First-principles data

Calculations on the gas-phase abstraction ScCl3 + H → ScCl2 + HCl with PW6B95-D3(BJ)//ωB97X-D3(BJ) (remark: the same calculation in ωB97M-V missed its lab check on transition metals' reaction enthalpies) yield a reaction enthalpy ΔHr (298 K) of 67.6 kJ/mol.

Calculations on the gas-phase reaction Al(CH3)2I → Al(CH3)2 + I with rev-vdW-DF2//PBE0-D3(BJ) (remark: not checked against measurements) yield a heat of reaction, ΔH, at 298 K of 344.3 kJ/mol.

With r2SCAN-D4//PBE0-D3(BJ), we obtain for the gas-phase reaction AlHMe2 + H2O → AlHMe(OH) + CH4 (remark: not checked against measurements) a ΔrH(298 K) of -148.2 kJ/mol.

With ωB97M(2)//PBE0-D3(BJ), we obtain for the gas-phase reaction Al(CH3)2F → Al(CH3)2 + F (remark: not checked against measurements) a heat of reaction, ΔH, at 298 K of 668.8 kJ/mol.